orthorhombic MgHg$_{2}$ZnTe$_{4}$ (space group Pmm2) by r2SCAN meta-GGA → lowest optical phonon at the zone centre (negative if imaginary) 23.39 cm⁻¹